Simulation summary

formula & symmetry & case & method & volume per atom [Å3/atom] \\
\hline
WMoS2Se2 & Pm & -1.5% biaxial strain in the (001) plane & rev-vdW-DF2 & 18.8 \\
orthorhombic Th$_2$CeO$_6$ (thorium cerium oxide) & Immm & -1.6% strain applied along the [001] axis & DFT-r2SCAN & 14.2 \\